Calculations on ScIn2AlN4 (C2/m) with PET-OMat-S (machine-learned potential) yield an arithmetic mean of the Voigt and Reuss shear moduli of 103.6 GPa, an E_Hill of 259.9 GPa, a Poisson's ratio from the Hill-averaged bulk and shear moduli of 0.254, a speed of sound (longitudinal, polycrystalline) of 6.988 km s⁻¹, a transverse elastic wave velocity in the polycrystal of 4.012 km s⁻¹ and an elastic Debye temperature θD of 587.2 K.
Calculations on WRh4Al3 (P4/mmm) with PET-OMat-S (machine-learned potential) yield an arithmetic mean of the Voigt and Reuss shear moduli of 121.1 GPa, an E_Hill of 306.1 GPa, an elastic constant C11 of 392.3 GPa, an elastic constant C12 of 109.8 GPa, an elastic constant C13 of 156.4 GPa and an elastic constant C33 of 318.0 GPa.
With MACE-MPA-0 (machine-learned potential), we obtain for Sc3GaAl2N6 (P3m1) an arithmetic mean of the Voigt and Reuss shear moduli of 59.87 GPa, an E_Hill of 159.6 GPa, an elastic constant C11 of 253.2 GPa, an elastic constant C12 of 114.4 GPa, an elastic constant C13 of 119.2 GPa and an elastic constant C33 of 223.0 GPa.
With PET-OMat-S (machine-learned potential), we obtain for Zr2Zn2AlIn3 (Fmmm) an arithmetic mean of the Voigt and Reuss shear moduli of 50.83 GPa, an E_Hill of 127.7 GPa, a maximum phonon frequency at Γ (simulation cell) of 266.0 cm^-1, an E_mix (ref. ZrZnAl2 and ZrZnIn2, both P4/mmm) of 24.96 meV/atom, a Poisson's ratio from the Hill-averaged bulk and shear moduli of 0.256 and a speed of sound (longitudinal, polycrystalline) of 4.633 km s⁻¹.
With LDA, we obtain for Na2LiTlI4 (Cmmm) an arithmetic mean of the Voigt and Reuss shear moduli of 10.17 GPa, an E_Hill of 26.49 GPa, a maximum phonon frequency at Γ (simulation cell) of 208.7 cm^-1, a Poisson's ratio from the Hill-averaged bulk and shear moduli of 0.302, a speed of sound (longitudinal, polycrystalline) of 2.646 km s⁻¹ and a transverse elastic wave velocity in the polycrystal of 1.410 km s⁻¹.
Calculations on Ca4NSbTe (Cmcm) with PET-OMat-S (machine-learned potential) yield an arithmetic mean of the Voigt and Reuss shear moduli of 30.73 GPa, an E_Hill of 75.22 GPa, a Poisson's ratio from the Hill-averaged bulk and shear moduli of 0.224, a speed of sound (longitudinal, polycrystalline) of 4.765 km s⁻¹, a transverse elastic wave velocity in the polycrystal of 2.843 km s⁻¹ and an elastic Debye temperature θD of 314.5 K.
With GGA-PBEsol, we obtain for CaTaNO2 (P4mm) an arithmetic mean of the Voigt and Reuss shear moduli of 59.30 GPa, an E_Hill of 153.7 GPa, an elastic constant C11 of 325.6 GPa, an elastic constant C12 of 76.45 GPa, an elastic constant C13 of 110.0 GPa and an elastic constant C33 of 102.2 GPa.
Calculations on Y2AuO2 (I4/mmm) with MACE-MPA-0 (machine-learned potential) yield an arithmetic mean of the Voigt and Reuss shear moduli of 19.72 GPa, an E_Hill of 54.47 GPa, an elastic constant C11 of 135.6 GPa, an elastic constant C12 of 63.54 GPa, an elastic constant C13 of 46.42 GPa and an elastic constant C33 of 111.1 GPa.